AsSb (P2_1/m) by LDA (VWN) → electronic density of states near the Fermi level (within about 0.2 eV) 0.195 states/eV per atom, mean magnitude of the group velocity on the Fermi surface 5.998 10⁵ m/s
Cu2PdSi (P4/mmm) by r2SCAN → electronic density of states near the Fermi level (within about 0.2 eV) 0.371 states/eV per atom, total energy with respect to the I4/mmm structure 12.30 meV atom⁻¹